Computed values

## orthorhombic Fe$_{2}$Co$_{3}$Ni$_{3}$ [Pmmm]
MEAM (force field) results
shear modulus (Hill average): 91.38 GPa
Young's modulus (Hill average): 238.8 GPa
Poisson's ratio (Hill average): 0.307
longitudinal speed of sound in a polycrystal: 6.181 km/s
transverse speed of sound in a polycrystal: 3.263 km/s
elastic Debye temperature: 484.9 K

## WRuSi [P-62m]
PET-OMat-S (machine-learned potential) results
shear modulus (Hill average): 114.1 GPa
Young's modulus (Hill average): 298.2 GPa
elastic constant C11: 441.0 GPa
elastic constant C12: 174.9 GPa
elastic constant C13: 181.6 GPa
elastic constant C33: 371.7 GPa